Computed values

the reaction (MeCp)* + O* → cyclo[C(CH2)CHCHCHCH]* + OH* on Ir(111) was studied in RPBE//rev-vdW-DF2 (remark: not checked against measurements), where its reaction energy (each species adsorbed separately) equals -0.12 eV.